ordered InAs₀.₆Sb₀.₄(100) surface in I-4m2, no. 119, t_film = 8.9 Å by r²SCAN => surface energy 0.49 J/m^2
zinc-blende AlAs in F-43m, (110) surface, 12.2 Å film by PW91 (remark: doubtful: it includes the strain energy of another functional's geometry) => surface energy 0.72 J/m^2